Computed values

Formula	Symmetry	Functional	Wavenumber of the lowest-lying optical phonon at the Brillouin zone centre (negative if imaginary) [cm^-1]
Cs3AgO	P63/mmc	DFT-LDA	16.69